Simulation summary

tetragonal PbTe3 (space group No. 123) (on the lattice of SnTe3) was studied in r2SCAN meta-GGA (remark: doubtful), where its density of states within about 0.2 eV of the Fermi level equals 0.411 states/eV per atom and its mean Fermi velocity equals 10.71 10⁵ m/s.
orthorhombic KNa2ZnH5 (space group No. 71) (-0.5% biaxial strain in the (001) plane) was studied in r2SCAN meta-GGA, where its lowest optical phonon at the zone centre (negative if imaginary) equals 83.64 cm⁻¹, its mean electronic relative permittivity equals 3.820 and its long-wavelength refractive index (mean over directions) equals 1.954.
rhombohedral K3AuS2 (space group No. 167) was studied in PET-OMAD-S (machine-learned potential), where its shear modulus (Hill average) equals 9.53 GPa, its Young's modulus (Hill average) equals 24.83 GPa, its elastic constant C11 equals 30.87 GPa, its elastic constant C12 equals 14.92 GPa, its elastic constant C13 equals 14.34 GPa and its elastic constant C33 equals 42.25 GPa.
ScZrP2 (space group P4/mmm) was studied in BEEF-vdW, where its density of states within about 0.2 eV of the Fermi level equals 0.360 states/eV per atom, its mean Fermi velocity equals 6.773 10⁵ m/s, its shear modulus (Hill average) equals 74.07 GPa, its Young's modulus (Hill average) equals 183.4 GPa, its elastic constant C11 equals 208.9 GPa and its elastic constant C12 equals 102.5 GPa.
Within r2SCAN meta-GGA, monoclinic PbCd2Se2S (space group No. 8) is found to have a highest zone-centre vibration of the computed cell of 273.5 cm⁻¹.
β-cristobalite SiO2 (space group I-42d) (-1% uniaxial strain along [110]) was studied in mBEEF, where its calculated band gap equals 6.44 eV. Experimentally, unstrained SiO2 (phase not stated) has a band gap of 9.0 eV (indirect).
Within MACE-MPA-0 (machine-learned potential), orthorhombic HfSi2GeSe8 (space group No. 35) is found to have a formation energy of -0.29 eV per atom.
orthorhombic Ba2AgO3 (space group No. 71) was studied in DFT-LDA, where its density of states within about 0.2 eV of the Fermi level equals 0.105 states/eV per atom.
Within r2SCAN meta-GGA, tetragonal ZrNiSi (space group No. 129) is found to have a formation energy of -0.91 eV per atom.
Within HSE06 hybrid DFT, tetragonal Cd2SnGeP4 (space group No. 82) is found to have a calculated smallest direct gap of 1.410 eV.
AlAu3 (space group Pm-3m) was studied in r2SCAN meta-GGA, where its formation energy equals -0.16 eV per atom.
Within r2SCAN+rVV10, hexagonal BaIrTe (space group No. 187) is found to have a density of states within about 0.2 eV of the Fermi level of 0.826 states/eV per atom.
tetragonal BaYNO (space group No. 123) was studied in SevenNet-0 (machine-learned potential), where its elastic constant C44 equals 38.07 GPa, its Poisson's ratio (Hill average) equals 0.285, its longitudinal speed of sound in a polycrystal equals 5.109 km/s, its transverse speed of sound in a polycrystal equals 2.803 km/s and its elastic Debye temperature equals 351.1 K.
cubic CaPb3F8 (space group No. 221) was studied in optPBE-vdW, where its bulk modulus equals 71 GPa.
orthorhombic Mg3MoP4 (space group No. 31) (+0.5% uniaxial strain along [100]) was studied in HSE06 hybrid DFT, where its lattice constant a equals 8.176 Å, its lattice constant b equals 7.058 Å, its lattice constant c equals 6.546 Å, its density equals 2.574 g/cm³, its mean distance to the nearest neighbour equals 2.372 Å and its shortest distance from Mg to its first shell of neighbours equals 2.536 Å.
Within HSE06 hybrid DFT, monoclinic Cd3HgSeS2Te (space group No. 8) is found to have a volume of 28.7 Å³ per atom.